compound & case & theory & remark & result \\
\hline
[Mn(H$_{2}$O)$_{6}$]3+ + F- = [MnF(H$_{2}$O)$_{5}$]2+ + H$_{2}$O (aqueous) & - & LC-ωPBE-D3(BJ)/SMD//B3LYP-D4 with no outer waters & the same calculation in ωB97M-V/SMD missed its lab check; the method's mean absolute error on like measurements is 8.8 log units & log10 of the binding constant at 25 °C 28.6 \\
reaction [Hg(H$_{2}$O)$_{6}$]²⁺ + C$_{6}$H$_{4}$N$_{3}$⁻ ⇌ [Hg(C$_{6}$H$_{5}$N$_{3}$)(OH)(H$_{2}$O)$_{2}$]⁺ + 3 H$_{2}$O in aqueous solution & ligand, in any protonation state: benzotriazole & DLPNO-CCSD(T)/CBS//B3LYP-D4 plus ωB97M-V/SMD solvation with no outer waters & the same calculation in ωB97M-V/SMD missed its lab check; the method's mean absolute error on like measurements is 9.5 log units & log10 of the binding constant at 25 °C 21.7 \\
[Ce(HO$_{2}$)$_{2}$(H$_{2}$O)$_{5}$]²⁺ + HO$_{2}$⁻ = [Ce(HO$_{2}$)$_{3}$(H$_{2}$O)$_{4}$]⁺ + H$_{2}$O (aqueous) & ligand, in any protonation state: peroxide & ωB97M-V/SMD//B3LYP-D4 with no outer waters & this method missed its lab check; the method's mean absolute error on like measurements is 8.1 log units & log10 of the binding constant at 25 °C 19.8; standard Gibbs energy of reaction at 25 °C -113.2 kJ/mol \\
formation of [Ni(C$_{3}$H$_{10}$N$_{2}$)(H$_{2}$O)$_{4}$]²⁺ from [Ni(H$_{2}$O)$_{6}$]²⁺ and C$_{3}$H$_{10}$N$_{2}$ with release of 2 H$_{2}$O in aqueous solution & ligand, in any protonation state: 1,3-diaminopropane & r2SCAN-D4/SMD//B3LYP-D4 with 12 explicit outer waters & the same calculation in ωB97M-V/SMD missed its lab check; the method's mean absolute error on like measurements is 1.9 log units & log10 of the binding constant at 25 °C 11.4 \\
aqueous equilibrium [Ag(CN)2]⁻ + CN⁻ ⇌ [Ag(CN)3]²⁻ & ligand, in any protonation state: cyanide & r2SCAN-D4/SMD//B3LYP-D4 with 12 explicit outer waters & the same calculation in ωB97M-V/SMD missed its lab check; the method's mean absolute error on like measurements is 1.9 log units & log10 of the binding constant at 25 °C 3.7 \\
the aqueous equilibrium [Au(H2O)2]⁺ + I⁻ ⇌ [AuI(H2O)] + H2O & - & PBE0-D3(BJ)/SMD//B3LYP-D4 with 12 explicit outer waters & the same calculation in ωB97M-V/SMD missed its lab check; the method's mean absolute error on like measurements is 2.2 log units & log10 of the binding constant at 25 °C 10.8 \\
the aqueous equilibrium [Sn(H2O)5]²⁺ + C3H3N2⁻ ⇌ [Sn(C3H4N2)(OH)(H2O)2]⁺ + 2 H2O & ligand, in any protonation state: pyrazole & PBE0-D3(BJ)/SMD//B3LYP-D4 with no outer waters & the same calculation in ωB97M-V/SMD missed its lab check; the method's mean absolute error on like measurements is 8.8 log units & log10 of the binding constant at 25 °C 23.5 \\
formation of [Co(C$_{4}$H$_{13}$N$_{3}$)(H$_{2}$O)$_{3}$]²⁺ from [Co(H$_{2}$O)$_{6}$]²⁺ and C$_{4}$H$_{13}$N$_{3}$ with release of 3 H$_{2}$O in aqueous solution & ligand, in any protonation state: diethylenetriamine & ωB97M-V/SMD//B3LYP-D4 with no outer waters & this method missed its lab check; the method's mean absolute error on like measurements is 8.1 log units & log10 of the binding constant at 25 °C 18.4; standard Gibbs energy of reaction at 25 °C -105.1 kJ/mol \\
complexation reaction [BiCl$_{3}$(H$_{2}$O)$_{3}$] + Cl⁻ ⇌ [BiCl$_{4}$(H$_{2}$O)$_{2}$]⁻ + H$_{2}$O in aqueous solution & - & PBE0-D3(BJ)/SMD//B3LYP-D4 with 12 explicit outer waters & the same calculation in ωB97M-V/SMD missed its lab check; the method's mean absolute error on like measurements is 2.2 log units & log10 of the binding constant at 25 °C 0.5 \\
reaction [Au(H$_{2}$O)$_{2}$]⁺ + Cl⁻ ⇌ [AuCl(H$_{2}$O)] + H$_{2}$O in aqueous solution & - & PBE0-D3(BJ)/SMD//B3LYP-D4 with 12 explicit outer waters & the same calculation in ωB97M-V/SMD missed its lab check; the method's mean absolute error on like measurements is 2.2 log units & log10 of the binding constant at 25 °C 7.2 \\
ZnCl(H$_{2}$O)$_{5}$+ + Cl- = ZnCl$_{2}$(H$_{2}$O)$_{2}$ + 3 H$_{2}$O (aqueous) & - & ωB97M-V/SMD//B3LYP-D4 with no outer waters & this method missed its lab check; the method's mean absolute error on like measurements is 8.1 log units & log10 of the binding constant at 25 °C 10.2; standard Gibbs energy of reaction at 25 °C -58.5 kJ/mol \\
the aqueous equilibrium [Co(HO2)2(H2O)3] + HO2⁻ ⇌ [Co(HO2)3(H2O)3]⁻ & ligand, in any protonation state: peroxide & LC-ωPBE-D3(BJ)/SMD//B3LYP-D4 with no outer waters & the same calculation in ωB97M-V/SMD missed its lab check; the method's mean absolute error on like measurements is 8.8 log units & log10 of the binding constant at 25 °C 3.8 \\
formation of [Co(C$_{2}$H$_{8}$N$_{2}$)$_{2}$(H$_{2}$O)$_{2}$]²⁺ from [Co(C$_{2}$H$_{8}$N$_{2}$)(H$_{2}$O)$_{4}$]²⁺ and C$_{2}$H$_{8}$N$_{2}$ with release of 2 H$_{2}$O in aqueous solution & ligand, in any protonation state: ethylenediamine & ωB97M-V/SMD//B3LYP-D4 with 12 explicit outer waters & this method missed its lab check; the method's mean absolute error on like measurements is 1.8 log units; a structure keeps a stray imaginary mode & log10 of the binding constant at 25 °C 8.7; standard Gibbs energy of reaction at 25 °C -49.8 kJ/mol \\
substitution of F⁻ for H2O in [CeF3(H2O)5]⁺ to form [CeF4(H2O)4] in aqueous solution & - & r2SCAN-D4/SMD//B3LYP-D4 with 12 explicit outer waters & the same calculation in ωB97M-V/SMD missed its lab check; the method's mean absolute error on like measurements is 1.9 log units & log10 of the binding constant at 25 °C 4.5 \\
substitution of C$_{3}$H$_{4}$N$_{2}$ for H$_{2}$O in aqueous [Ru(H$_{2}$O)$_{6}$]²⁺ to form [Ru(C$_{3}$H$_{4}$N$_{2}$)(H$_{2}$O)$_{5}$]²⁺ & ligand, in any protonation state: pyrazole & ωB97M-V/SMD//B3LYP-D4 with 12 explicit outer waters plus a DLPNO-CCSD(T) correction found without them & the same calculation in ωB97M-V/SMD missed its lab check; the method's mean absolute error on like measurements is 2.3 log units; a structure keeps a stray imaginary mode & log10 of the binding constant at 25 °C 9.7 \\
the aqueous equilibrium [Al(C2H5NO2)(OH)(H2O)4]²⁺ + C2H4NO2⁻ ⇌ [Al(C2H4NO2)2(H2O)2]⁺ + 3 H2O & ligand, in any protonation state: glycinate & ωB97M-V/SMD//B3LYP-D4 with no outer waters & this method missed its lab check; the method's mean absolute error on like measurements is 8.1 log units & log10 of the binding constant at 25 °C 17.8; standard Gibbs energy of reaction at 25 °C -101.6 kJ/mol \\
formation of [Hg(C$_{2}$H$_{8}$N$_{2}$)(H$_{2}$O)$_{3}$]²⁺ from [Hg(H$_{2}$O)$_{6}$]²⁺ and C$_{2}$H$_{8}$N$_{2}$ with release of 3 H$_{2}$O in aqueous solution & ligand, in any protonation state: ethylenediamine & r2SCAN-D4/SMD//B3LYP-D4 with no outer waters & the same calculation in ωB97M-V/SMD missed its lab check; the method's mean absolute error on like measurements is 8.8 log units & log10 of the binding constant at 25 °C 17.2 \\
aqueous-phase complex formation equilibrium [Au(H$_{2}$O)$_{4}$]³⁺ + C$_{5}$H$_{7}$O$_{2}$⁻ ⇄ [Au(C$_{5}$H$_{7}$O$_{2}$)(H$_{2}$O)$_{3}$]²⁺ + H$_{2}$O & ligand, in any protonation state: acetylacetonate & PBE0-D3(BJ)/SMD//B3LYP-D4 with 12 explicit outer waters & the same calculation in ωB97M-V/SMD missed its lab check; the method's mean absolute error on like measurements is 2.2 log units & log10 of the binding constant at 25 °C 22.6 \\
formation of [Pb(C$_{2}$H$_{7}$NO)(H$_{2}$O)$_{3}$]²⁺ from [Pb(H$_{2}$O)$_{6}$]²⁺ and C$_{2}$H$_{7}$NO with release of 3 H$_{2}$O in aqueous solution & ligand, in any protonation state: ethanolamine & r2SCAN-D4/SMD//B3LYP-D4 with 12 explicit outer waters & the same calculation in ωB97M-V/SMD missed its lab check; the method's mean absolute error on like measurements is 1.9 log units; a structure keeps a stray imaginary mode & log10 of the binding constant at 25 °C 2.4 \\
the aqueous equilibrium [Co(H2O)6]²⁺ + C3H3NS ⇌ [Co(C3H3NS)(H2O)5]²⁺ + H2O & ligand, in any protonation state: thiazole & r2SCAN-D4/SMD//B3LYP-D4 with 12 explicit outer waters & the same calculation in ωB97M-V/SMD missed its lab check; the method's mean absolute error on like measurements is 1.9 log units & log10 of the binding constant at 25 °C 4.6 \\
YF$_{2}$(H$_{2}$O)$_{6}$+ + F- = YF$_{3}$(H$_{2}$O)$_{4}$ + 2 H$_{2}$O (aqueous) & - & ωB97M-V/C-PCM//B3LYP-D4 with no outer waters & the same calculation in ωB97M-V/SMD missed its lab check & log10 of the binding constant at 25 °C 15.5 \\
aqueous-phase complex formation equilibrium [Ga(H$_{2}$O)$_{6}$]³⁺ + C$_{3}$H$_{3}$N$_{2}$⁻ ⇄ [Ga(C$_{3}$H$_{4}$N$_{2}$)(OH)(H$_{2}$O)$_{4}$]²⁺ + H$_{2}$O & ligand, in any protonation state: pyrazole & LC-ωPBE-D3(BJ)/SMD//B3LYP-D4 with no outer waters & the same calculation in ωB97M-V/SMD missed its lab check; the method's mean absolute error on like measurements is 8.8 log units & log10 of the binding constant at 25 °C 28.3 \\
reaction of [In(H$_{2}$O)$_{6}$]³⁺ with C$_{2}$H$_{3}$N$_{3}$ in water to yield [In(C$_{2}$H$_{3}$N$_{3}$)(H$_{2}$O)$_{5}$]³⁺ and H$_{2}$O & ligand, in any protonation state: 1,2,4-triazole & PBE0-D3(BJ)/SMD//B3LYP-D4 with no outer waters & the same calculation in ωB97M-V/SMD missed its lab check; the method's mean absolute error on like measurements is 8.8 log units & log10 of the binding constant at 25 °C 2.1 \\
aqueous equilibrium [Fe(H2O)6]³⁺ + C2H4O7P2⁴⁻ ⇌ [Fe(C2H5O7P2)(OH)(H2O)3]⁻ + 2 H2O & ligand, in any protonation state: 1-hydroxyethane-1,1-diphosphonate & r2SCAN-D4/SMD//B3LYP-D4 with 12 explicit outer waters & the same calculation in ωB97M-V/SMD missed its lab check; the method's mean absolute error on like measurements is 1.9 log units & log10 of the binding constant at 25 °C 22.8 \\
reaction [Ni(H$_{2}$O)$_{6}$]²⁺ + C$_{2}$H$_{3}$O$_{3}$⁻ ⇌ [Ni(C$_{2}$H$_{3}$O$_{3}$)(H$_{2}$O)$_{4}$]⁺ + 2 H$_{2}$O in aqueous solution & ligand, in any protonation state: glycolate & LC-ωPBE-D3(BJ)/SMD//B3LYP-D4 with no outer waters & the same calculation in ωB97M-V/SMD missed its lab check; the method's mean absolute error on like measurements is 8.8 log units & log10 of the binding constant at 25 °C 7.7 \\
substitution of C$_{6}$H$_{5}$N$_{3}$ for H$_{2}$O in aqueous [Zn(H$_{2}$O)$_{6}$]²⁺ to form [Zn(C$_{6}$H$_{5}$N$_{3}$)(H$_{2}$O)$_{5}$]²⁺ & ligand, in any protonation state: benzotriazole & LC-ωPBE-D3(BJ)/SMD//B3LYP-D4 with no outer waters & the same calculation in ωB97M-V/SMD missed its lab check; the method's mean absolute error on like measurements is 8.8 log units & log10 of the binding constant at 25 °C 0.7 \\
aqueous ligand exchange [Ni(H$_{2}$O)$_{6}$]²⁺ + F⁻ → [NiF(H$_{2}$O)$_{5}$]⁺ + H$_{2}$O & - & ωB97M-V/C-PCM//B3LYP-D4 with no outer waters & the same calculation in ωB97M-V/SMD missed its lab check & log10 of the binding constant at 25 °C 15.5 \\
complex formation in water (C$_{2}$H$_{3}$O$_{3}$⁻ + [Ga(H$_{2}$O)$_{6}$]³⁺ ⇌ [Ga(C$_{2}$H$_{3}$O$_{3}$)(H$_{2}$O)$_{4}$]²⁺ + 2 H$_{2}$O) & ligand, in any protonation state: glycolate & LC-ωPBE-D3(BJ)/SMD//B3LYP-D4 with no outer waters & the same calculation in ωB97M-V/SMD missed its lab check; the method's mean absolute error on like measurements is 8.8 log units & log10 of the binding constant at 25 °C 12.5 \\
substitution of NH$_{3}$ for H$_{2}$O in aqueous [Ru(NH$_{3}$)$_{5}$(H$_{2}$O)]²⁺ to form [Ru(NH$_{3}$)$_{6}$]²⁺ & - & PBE0-D3(BJ)/SMD//B3LYP-D4 with 12 explicit outer waters & the same calculation in ωB97M-V/SMD missed its lab check; the method's mean absolute error on like measurements is 2.2 log units & log10 of the binding constant at 25 °C 6.6 \\
the aqueous equilibrium [Mg(H2O)6]²⁺ + C2H4NO2⁻ ⇌ [Mg(C2H4NO2)(H2O)4]⁺ + 2 H2O & ligand, in any protonation state: glycinate & r2SCAN-D4/SMD//B3LYP-D4 with no outer waters & the same calculation in ωB97M-V/SMD missed its lab check; the method's mean absolute error on like measurements is 8.8 log units & log10 of the binding constant at 25 °C 8.3 \\
the aqueous equilibrium [ScF2(H2O)4]⁺ + F⁻ ⇌ [ScF3(H2O)3] + H2O & - & LC-ωPBE-D3(BJ)/SMD//B3LYP-D4 with no outer waters & the same calculation in ωB97M-V/SMD missed its lab check; the method's mean absolute error on like measurements is 8.8 log units & log10 of the binding constant at 25 °C 18.2 \\
aqueous equilibrium [Bi(H2O)8]³⁺ + C6H5O7³⁻ ⇌ [Bi(C6H5O7)(H2O)4] + 4 H2O & ligand, in any protonation state: citrate & r2SCAN-D4/SMD//B3LYP-D4 with no outer waters & the same calculation in ωB97M-V/SMD missed its lab check; the method's mean absolute error on like measurements is 8.8 log units & log10 of the binding constant at 25 °C 31.9 \\